Calculated properties

A zinc atom occupying a gallium lattice site adjacent to an oxygen atom occupying an arsenic lattice site in ZB gallium arsenide (0 charge state, C_3v configuration) was studied in PBEsol at r2SCAN's lattice, where its mean distance from O to 3 Ga neighbours (for the defect's O, 64-site cell, one k-point) equals 2.016 Å.